gaseous CH2FCF3, name: 1,1,1,2-tetrafluoroethane by ωB97M-V//ωB97X-D3(BJ) (remark: unsure, as CCSD(T) disagrees) => vertical ionization energy 13.32 eV
gaseous SiCl2(C2H4), name: dichloro(ethylene)silicon by CCSD(T)//ωB97X-D3(BJ) (remark: not checked against measurements) => vertical ionization energy 9.57 eV, adiabatic ionization energy 8.62 eV, adiabatic electron affinity (the anion is rearranged) 0.62 eV, anion vertical detachment energy (the anion is rearranged) 2.72 eV
gaseous TiCl2(OH)2, name: dichlorodihydroxotitanium by r²SCAN-D4//ωB97X-D3(BJ) (remark: not checked against measurements) => vertical ionization energy 10.75 eV, adiabatic ionization energy 10.38 eV, vertical electron affinity 0.74 eV, adiabatic electron affinity 1.44 eV, anion vertical detachment energy 1.97 eV
gaseous Al(vinyl), name: vinylaluminium by r²SCAN-D4//ωB97X-D3(BJ) (remark: not checked against measurements) => vertical ionization energy 7.71 eV, adiabatic ionization energy 7.59 eV
gaseous CuCl(NMe3), name: chloro(trimethylamine)copper by r²SCAN-D4//ωB97X-D3(BJ) (remark: not checked against measurements; the double hybrid and the other functionals disagree) => vertical ionization energy 8.36 eV, adiabatic ionization energy 8.17 eV
gaseous Sb(vinyl)3, name: trivinylantimony by B2GP-PLYP-D3(BJ)//ωB97X-D3(BJ) (remark: not checked against measurements) => vertical ionization energy 8.42 eV, adiabatic ionization energy (the cation is rearranged) 6.65 eV
gaseous Zn(allyl), name: (allyl)zinc by CCSD(T)//ωB97X-D3(BJ) (remark: not checked against measurements) => vertical ionization energy 7.02 eV, adiabatic ionization energy 6.96 eV, vertical electron affinity 1.08 eV, adiabatic electron affinity 1.19 eV, anion vertical detachment energy 1.29 eV
gaseous AlMe2(NSi2H6), name: (disilylamido)dimethylaluminium by ωB97M-V//ωB97X-D3(BJ) => vertical ionization energy 9.59 eV
gaseous Mo(C2H4)(CO)5, name: pentacarbonyl(ethylene)molybdenum by r²SCAN-D4//ωB97X-D3(BJ) (remark: not checked against measurements) => vertical ionization energy 8.20 eV, adiabatic ionization energy 8.03 eV, adiabatic electron affinity (the anion is in loosely held pieces) 1.03 eV, anion vertical detachment energy (the anion is in loosely held pieces) 2.21 eV
gaseous SeI2, name: selenium diiodide by PBE0-D3(BJ)//ωB97X-D3(BJ) (remark: not checked against measurements) => vertical ionization energy 8.37 eV, adiabatic ionization energy 8.37 eV, adiabatic electron affinity 2.55 eV
gaseous [LiCl]2, name: lithium chloride dimer by ωB97M-V//ωB97X-D3(BJ) (remark: not checked against measurements) => vertical ionization energy 10.65 eV, adiabatic ionization energy 9.42 eV
gaseous Al(OAc)2, name: bis(acetato)aluminium by ωB97M-V//ωB97X-D3(BJ) (remark: not checked against measurements) => vertical ionization energy 6.87 eV, adiabatic ionization energy 5.27 eV, vertical electron affinity 0.36 eV, adiabatic electron affinity (the anion is rearranged) 1.32 eV, anion vertical detachment energy (the anion is rearranged) 3.02 eV
gaseous In(SiH3)2, name: bis(silyl)indium by CCSD(T)//ωB97X-D3(BJ) (remark: not checked against measurements) => vertical ionization energy 6.88 eV, adiabatic ionization energy 6.03 eV, vertical electron affinity 1.35 eV, adiabatic electron affinity 2.05 eV, anion vertical detachment energy 2.55 eV
gaseous Nb(O)H, name: hydridooxoniobium by PBE0-D3(BJ)//ωB97X-D3(BJ) (remark: not checked against measurements) => vertical ionization energy 7.75 eV, adiabatic ionization energy 7.66 eV, vertical electron affinity 0.91 eV
gaseous BEt2Cl, name: chlorodiethylborane by B2GP-PLYP-D3(BJ)//ωB97X-D3(BJ) => vertical ionization energy 10.27 eV, adiabatic ionization energy 9.62 eV
gaseous TaCl2I, name: dichloroiodotantalum by B2GP-PLYP-D3(BJ)//ωB97X-D3(BJ) (remark: not checked against measurements; a ground state's spin is unsure) => vertical ionization energy 7.35 eV, adiabatic ionization energy 7.19 eV, adiabatic electron affinity 1.51 eV
gaseous Sn(iPr)(NMe2)2, name: bis(dimethylamido)(isopropyl)tin by PBE0-D3(BJ)//ωB97X-D3(BJ) (remark: not checked against measurements) => vertical ionization energy 6.41 eV, adiabatic ionization energy 5.96 eV, vertical electron affinity 1.19 eV, adiabatic electron affinity 1.87 eV, anion vertical detachment energy 2.16 eV
gaseous HfH2F, name: fluorodihydridohafnium by ωB97M-V//ωB97X-D3(BJ) (remark: not checked against measurements; a structure keeps a stray imaginary mode) => vertical ionization energy 7.94 eV, adiabatic ionization energy 7.43 eV, vertical electron affinity 0.55 eV, adiabatic electron affinity 0.62 eV
gaseous Rh(O2CH)3, name: tris(formato)rhodium by PBE0-D3(BJ)//ωB97X-D3(BJ) (remark: not checked against measurements) => vertical ionization energy 9.54 eV, adiabatic ionization energy 9.40 eV, vertical electron affinity 0.80 eV, adiabatic electron affinity 2.44 eV, anion vertical detachment energy 4.00 eV
gaseous IrCp(CNMe), name: (cyclopentadienyl)(methyl isocyanide)iridium by PBE0-D3(BJ)//ωB97X-D3(BJ) (remark: not checked against measurements; a ground state's spin is unsure) => vertical ionization energy 6.19 eV, adiabatic ionization energy 6.02 eV, vertical electron affinity 0.55 eV, adiabatic electron affinity 1.34 eV
gaseous SeI, name: selenium monoiodide by B2GP-PLYP-D3(BJ)//ωB97X-D3(BJ) (remark: not checked against measurements) => vertical ionization energy 8.72 eV, adiabatic ionization energy 8.71 eV, adiabatic electron affinity 2.40 eV
gaseous TiMeCl, name: chloro(methyl)titanium by r²SCAN-D4//ωB97X-D3(BJ) (remark: not checked against measurements) => vertical ionization energy 7.53 eV, adiabatic ionization energy 7.26 eV, vertical electron affinity 0.73 eV
gaseous W(vinyl)F5, name: pentafluoro(vinyl)tungsten by ωB97M-V//ωB97X-D3(BJ) (remark: not checked against measurements) => vertical ionization energy 10.97 eV, adiabatic ionization energy (the cation is rearranged) 9.24 eV, vertical electron affinity 2.63 eV, adiabatic electron affinity 3.11 eV, anion vertical detachment energy 3.56 eV
gaseous Fe(CO)4(OH2), name: aquatetracarbonyliron by PBE0-D3(BJ)//ωB97X-D3(BJ) (remark: not checked against measurements; the double hybrid and the other functionals disagree) => vertical ionization energy 7.63 eV, adiabatic ionization energy 6.74 eV, vertical electron affinity 0.83 eV, adiabatic electron affinity (the anion is in loosely held pieces) 2.20 eV
gaseous Ge(OMe), name: methoxogermanium by ωB97M-V//ωB97X-D3(BJ) (remark: not checked against measurements) => vertical ionization energy 6.83 eV, adiabatic ionization energy 6.41 eV, vertical electron affinity 0.43 eV, adiabatic electron affinity 0.62 eV, anion vertical detachment energy 0.75 eV
gaseous SiEt3, name: triethylsilicon by PBE0-D3(BJ)//ωB97X-D3(BJ) (remark: not checked against measurements) => vertical ionization energy 7.05 eV, adiabatic ionization energy 6.01 eV, vertical electron affinity 0.25 eV, anion vertical detachment energy 1.38 eV
gaseous SeO2F2, name: difluorodioxoselenium by PBE0-D3(BJ)//ωB97X-D3(BJ) (remark: not checked against measurements) => vertical ionization energy 12.99 eV, adiabatic ionization energy 12.52 eV, vertical electron affinity 0.89 eV, anion vertical detachment energy 4.92 eV
gaseous Ru(allyl)2, name: bis(allyl)ruthenium by PBE0-D3(BJ)//ωB97X-D3(BJ) (remark: not checked against measurements; a ground state's spin is unsure) => vertical ionization energy 6.92 eV, adiabatic ionization energy 6.48 eV, adiabatic electron affinity 1.10 eV
gaseous Ti(SH), name: (sulfanyl)titanium by PBE0-D3(BJ)//ωB97X-D3(BJ) (remark: not checked against measurements; not a one-electron transition, so may not be a spectrum's first strong band) => vertical ionization energy 6.76 eV
gaseous CrO3, name: chromium trioxide by ωB97M-V//ωB97X-D3(BJ) (remark: not checked against measurements; unsure, as CCSD(T) disagrees; the double hybrid and the other functionals disagree; spin-contaminated) => vertical ionization energy 12.03 eV
gaseous SeCl4, name: selenium tetrachloride by B2GP-PLYP-D3(BJ)//ωB97X-D3(BJ) (remark: not checked against measurements) => vertical ionization energy 10.39 eV, adiabatic ionization energy (the cation is in loosely held pieces) 9.67 eV, vertical electron affinity 2.02 eV, anion vertical detachment energy 4.71 eV
gaseous TaCl3Br2, name: dibromotrichlorotantalum by PBE0-D3(BJ)//ωB97X-D3(BJ) (remark: not checked against measurements) => vertical ionization energy 10.34 eV, adiabatic ionization energy (the cation is rearranged) 9.37 eV, vertical electron affinity 2.34 eV, adiabatic electron affinity 2.59 eV, anion vertical detachment energy 2.83 eV